cubic AlGa3P4 (P-43m), point defect Ce_Ga, atomically ordered alloy by r2SCAN with HSE06 band edges (remark: not checked against measurements) → highest stable charge state 1 e, lowest thermodynamically stable charge state 0.00 e